Calculated properties

According to RPBE on rescaled r²SCAN geometries, P trapped at a vacancy in Ir [Fm-3m] (vacancies in equilibrium, under 1 bar of P2, if no compound forms) (remark: not checked against measurements) has a log10 of the equilibrium concentration of dissolved P in atoms per host atom at 100 °C of -9.7, a log10 of the equilibrium concentration of dissolved P in atoms per host atom at 400 °C of -6.7 and a log10 of the equilibrium concentration of dissolved P in atoms per host atom at 800 °C of -5.3.

According to PBEsol on rescaled r²SCAN geometries, P bound to a monovacancy in Mo [Im-3m] (exposed to PH3 and H2 at 1 bar each, equilibrium vacancy population, compound formation suppressed) (remark: not checked against measurements; beyond the dilute limit, so only a formal value) has a log10 of the equilibrium concentration of dissolved P in atoms per host atom at 100 °C of 8.0, a log10 of the equilibrium concentration of dissolved P in atoms per host atom at 400 °C of 5.1 and a log10 of the equilibrium concentration of dissolved P in atoms per host atom at 800 °C of 4.0.

At the RPBE on rescaled r²SCAN geometries level, a P interstitial in TiAl [P4/mmm] (in 1 bar PH3 + 1 bar H2, provided no compound precipitates) (remark: not checked against measurements; run without spin, though r2SCAN would give the crystal moments) shows a log10 of the equilibrium concentration of dissolved P in atoms per host atom at 100 °C of -12.4, a log10 of the equilibrium concentration of dissolved P in atoms per host atom at 400 °C of -6.8 and a log10 of the equilibrium concentration of dissolved P in atoms per host atom at 800 °C of -4.1.